- CuGaMg3PdY3 [P-6, No. 174], Cd_Cu, 25% Cd doping: vdW-DF-cx DOS within ~0.4 eV of E_F 0.716 states/eV per atom
- Pd3Pb2Te2 [Pmmn], Pt substituting for Pd (9-fold site), 1 in 12: HISS DOS within ~0.4 eV of E_F 0.228 states/eV per atom
- CoMo2NiSi2 [R3m, No. 160], Zn_Si (4-fold site), 1 in every 8 substituted: vdW-DF2 DOS within ~0.4 eV of E_F 1.156 states/eV per atom
- Cu2PdSn [Pmn2_1, No. 31], Pd_Cu^{×} (site 2 of 2), 32-atom host supercell: PBEsol DOS within ~0.4 eV of E_F 0.361 states/eV per atom
- Ba2Ir2SiSn [P4mm, No. 99]: r2SCAN DOS within ~0.4 eV of E_F 0.547 states/eV per atom
- C5Hf2Ti6 [Cm, No. 8], Mo_Hf (4-fold site), 1 in every 4 substituted: HSE06 DOS within ~0.4 eV of E_F 0.323 states/eV per atom
- RuTi2 [Cmcm, No. 63], Vac_Ru^{×}, 36-atom host supercell: HSE06 DOS within ~0.4 eV of E_F 0.576 states/eV per atom
- AuCaO6Pt2 [C2/m, No. 12], B_O (3-fold site), 1 in every 18 substituted: LDA DOS within ~0.4 eV of E_F 0.218 states/eV per atom
- Ca2Pd6Si [R-3m], Sn substituting for Si, 1 in 4: r2SCAN DOS within ~0.4 eV of E_F 0.228 states/eV per atom
- InMg7 [C2/m, No. 12], Ag_In, 1 in every 4 substituted: HSE03 DOS within ~0.4 eV of E_F 0.381 states/eV per atom
- AgMnS4Ti [Imma, No. 74], In_Ti, 1 in every 4 substituted: HSE12 DOS within ~0.4 eV of E_F 0.168 states/eV per atom, spin polarization around the Fermi energy -37.26 %, total spin moment per cell 0.950 Bohr magnetons, largest on-site spin moment 4.042 Bohr magnetons
- As3Sc4Te [P6_3/mmc, No. 194], Bi_As (site 1 of 2), 4.17% Bi doping: HSE03 DOS within ~0.4 eV of E_F 0.257 states/eV per atom
- Al3HfZr12 [P4/mmm, No. 123], Vac_Al^{×} (site 2 of 2), 32-atom host supercell: r2SCAN DOS within ~0.4 eV of E_F 1.041 states/eV per atom
- rhombohedral CuLaO3, F_O, 1 in every 24 substituted: r2SCAN DOS within ~0.4 eV of E_F 0.251 states/eV per atom
- Ni2SnZr2 [P4_2/mnm, No. 136]: r2SCAN+rVV10 DOS within ~0.4 eV of E_F 0.509 states/eV per atom
- InS2Y4 [P2_1/m, No. 11], Ge_In, 1 in every 4 substituted: r2SCAN DOS within ~0.4 eV of E_F 0.593 states/eV per atom
- Mg6In2N [P4/mmm], neutral N vacancy, 36-atom cell: LDA DOS within ~0.4 eV of E_F 0.357 states/eV per atom
- Nb14PtW [Cmmm, No. 65], Mo_Nb (site 3 of 6), 1 in every 28 substituted: PBEsol DOS within ~0.4 eV of E_F 0.972 states/eV per atom
- Mg3Ni2Ga [Fd-3m], neutral Ga vacancy, 24-atom cell: mTASK DOS within ~0.4 eV of E_F 0.490 states/eV per atom
- Ag2Al7Ca3 [R-3m, No. 166], Vac_Ca^{×} (16-fold site), 48-atom host supercell: PBEsol DOS within ~0.4 eV of E_F 0.407 states/eV per atom
- PtRhVW [Pmmm, No. 47], Ta_W, 1 in every 8 substituted: PBEsol DOS within ~0.4 eV of E_F 0.654 states/eV per atom
- Ba3BiO [Pm-3m], In substituting for Bi, 1 in 8: LDA (remark: doubtful) DOS within ~0.4 eV of E_F 0.522 states/eV per atom
- Ba2IrO4 [I4/mmm], Lu substituting for Ba, 1 in 10: MS-PBEl DOS within ~0.4 eV of E_F 0.429 states/eV per atom
- SnSi7 [P21/m], Al substituting for Sn, 1 in 8: HISS DOS within ~0.4 eV of E_F 0.084 states/eV per atom